First-principles data

crystal	case	theory	remark	¹⁷O NMR quadrupolar coupling parameter C_Q [MHz]	ηQ
low-density non-crystalline InGaZnO4 (mass density 5.53 g/cm³)	O atom (bonded to 2 Ga and 1 Zn; 3.17 Å from the defect) (the higher in coupling of 2 such) at an O vacancy (charge +2; the missing O was bonded to 1 In and 2 Ga; nearest metals In at 2.3 Å, Ga at 2.5 Å, Zn at 2.9 Å, Ga at 3.1 Å and Ga at 3.5 Å)	r2SCAN	such values missed their lab check; a learned potential made the glass	5.61	0.60